Computed values

[HSE06] Cd2Zn3O5 (Imm2), Cu substituting for Zn (site 1 of 2), 1 in 9: ΔE_sub = 2.29 eV
[SCAN+rVV10] Pb2SnS2Se (P1), P substituting for Se (next to 3 Pb and 3 Sn), 1 in 6 (remark: doubtful: it includes the strain energy of another functional's geometry): ΔE_sub = 1.28 eV
[BEEF-vdW] orthorhombic MoPt₂Si₃ (Pmc2₁, #26), Sn_{Si} defect (next to 1 Mo, 5 Pt and 2 Si), 1-in-12 replacement: ΔE_sub = 1.04 eV
[r2SCAN+rVV10] CaMoO4 (C2/c), Ge substituting for Mo, 1 in 4: ΔE_sub = 6.28 eV
[PBEsol] tetragonal Al₂Ga₅Sb₇ (I4̄m2, #119), As_{Sb} defect (site 4 of 4), 1-in-14 replacement: ΔE_sub = -0.22 eV
[LDA] Ba2ScAgO4 (P4/mmm), Ti substituting for Sc, 1 in 4 (remark: doubtful: it includes the strain energy of another functional's geometry): ΔE_sub = 0.80 eV
[r2SCAN+SOC] monoclinic CsGaSe₂ (C2/c, #15), In_{Ga} defect, 1-in-8 replacement (remark: doubtful: it includes the strain energy of another functional's geometry): ΔE_sub = 0.24 eV
[PBEsol] Be6NiZn (R-3m), Al substituting for Be (next to 10 Be, 1 Ni and 3 Zn), 1 in 24 (remark: doubtful): ΔE_sub = 0.62 eV
[PBEsol] monoclinic BiSc₅Te₄ (C2/m, #12), S_{Te} defect (site 1 of 2), 1-in-12 replacement: ΔE_sub = -1.97 eV
[PET-MAD-S 1.6 (machine-learned potential)] HfZr2MoC4 (P-1), Ge substituting for C (next to 2 Hf, 1 Mo and 3 Zr), 1 in 16: ΔE_sub = 2.91 eV
[PET-OMAD-S (machine-learned potential)] BaAuZn2Si (I4mm), In substituting for Zn, 1 in 10: ΔE_sub = -0.05 eV
[HSE06] Pt3In2 (P63/mmc), Pd substituting for Pt, 1 in 24 (remark: doubtful: it includes the strain energy of another functional's geometry): ΔE_sub = -0.07 eV
[r2SCAN] monoclinic ordered In₀.₈₇₅Ga₀.₁₂₅As₀.₅Sb₀.₅ (Pm, #6), P_{As} defect (site 4 of 4), 1-in-8 replacement: ΔE_sub = 0.09 eV
[GAM] A15 CoV₃, Nb_{V} defect, 1-in-24 replacement (remark: doubtful: it includes the strain energy of another functional's geometry): ΔE_sub = 0.46 eV
[r2SCAN+SOC] cubic AuInScZn (F4̄3m, #216), Hg_{Zn} defect, 1-in-8 replacement (remark: doubtful: it includes the strain energy of another functional's geometry): ΔE_sub = 0.05 eV
[HSE06] hexagonal AgAlO₂ (silver aluminate) (P6₃/mmc, #194), Cr_{Ag} defect, 1-in-8 replacement (remark: doubtful: it includes the strain energy of another functional's geometry): ΔE_sub = -1.07 eV